First-principles data

| Formula | Symmetry | Functional | Volume [Å^3/atom] |
|---|---|---|---|
| TaTi4Nb4 | Fmm2 | PET-MAD-S 1.6 (machine-learned potential) | 17.7 |